| formula | space group | theory | remark | enthalpy of formation [eV per atom] |
|---|---|---|---|---|
| ordered Sc2SiTe0.75Se0.25 | R-3m, No. 166 | HSE06 | doubtful: it includes the strain energy of another functional's geometry | -1.14 |
| ordered Mg4Ta1.5Nb0.5O9 | P3, No. 143 | r2SCAN | - | -3.12 |
| MoW3V3 | P-1, No. 2 | r2SCAN | - | -0.09 |
| CrNa3O4 | I-42m, No. 121 | r2SCAN | - | -1.97 |